Simulation summary

When amorphous SiO2/largely crystalline HfO2 with an oxide layer of 50% Dy and 50% La, at 3.6×10¹⁴ cations/cm² is calculated with r²SCAN (remark: a learned potential made the glass; this method failed its lab check), the threshold-voltage change (ΔV<sub>TH</sub>) is -0.312 V, the thickness increment Δt is 1.433 Å and the excess energy per cation over the crystalline oxide is -0.435 eV. We ran r²SCAN on SiO<sub>2</sub>(amorphous)/HfO<sub>2</sub>(largely crystalline) with a layer of 75% Gd–25% V mixed oxide (remark: a learned potential made the glass) and found that its threshold-voltage change (ΔV<sub>TH</sub>) is -0.349 V, its thickness increment Δt is 2.868 Å and its excess energy per cation over the crystalline oxide is -0.213 eV. We ran r²SCAN on SiO<sub>2</sub>(amorphous)/HfO<sub>2</sub>(largely crystalline) with a layer of 50% Sr–50% Ti mixed oxide (remark: a learned potential made the glass) and found that its threshold-voltage change (ΔV<sub>TH</sub>) is -0.597 V, its thickness increment Δt is 2.476 Å and its excess energy per cation over the crystalline oxide is -0.657 eV. We ran r²SCAN on SiO<sub>2</sub>(amorphous)/HfO<sub>2</sub>(largely crystalline) with a layer of 75% Ag–25% Ti mixed oxide (remark: a learned potential made the glass) and found that its threshold-voltage change (ΔV<sub>TH</sub>) is -0.882 V, its thickness increment Δt is 2.017 Å and its excess energy per cation over the crystalline oxide is -0.034 eV. We ran r²SCAN on SiO<sub>2</sub>(amorphous)/HfO<sub>2</sub>(largely crystalline) with a layer of 50% Ge–50% Ra mixed oxide (remark: a learned potential made the glass) and found that its threshold-voltage change (ΔV<sub>TH</sub>) is -0.895 V, its thickness increment Δt is 3.249 Å and its excess energy per cation over the crystalline oxide is -0.780 eV. We ran r²SCAN on SiO<sub>2</sub>(amorphous)/HfO<sub>2</sub>(largely crystalline) with a layer of ScO_x (remark: a learned potential made the glass) and found that its threshold-voltage change (ΔV<sub>TH</sub>) is -0.062 V, its thickness increment Δt is 2.118 Å and its excess energy per cation over the crystalline oxide is 0.262 eV. When SiO<sub>2</sub>(amorphous)/HfO<sub>2</sub>(largely crystalline) with a layer of 75% Y–25% Rb mixed oxide is calculated with r²SCAN (remark: a learned potential made the glass), the threshold-voltage change (ΔV<sub>TH</sub>) is -1.014 V, the thickness increment Δt is 2.660 Å and the excess energy per cation over the crystalline oxide is -0.512 eV. When a-SiO<sub>2</sub>/largely crystalline HfO<sub>2</sub> with a mixed AcO_x–CeO_x layer (50% Ac, 50% Ce, dose 3.6×10¹⁴ cations/cm²) is calculated with r²SCAN (remark: a learned potential made the glass; this method failed its lab check), the threshold-voltage change (ΔV<sub>TH</sub>) is -0.385 V, the thickness increment Δt is 1.640 Å and the excess energy per cation over the crystalline oxide is -0.148 eV.